Calculated properties

ordered Mg₀.₅Zn₀.₅GeO₃ (R3) | RPBE | computed band gap 2.51 eV
ordered Ge₀.₅Sn₀.₅O₂ (P2₁/c) | PBE | computed band gap 0.77 eV
Ti2HfCN2 (I4/mmm), (110) surface, 6.6 Å film | r²SCAN | computed band gap 0.00 eV
Ta₃Ga₂, (100) film, about 10 Å thick | PBEsol | computed band gap 0.00 eV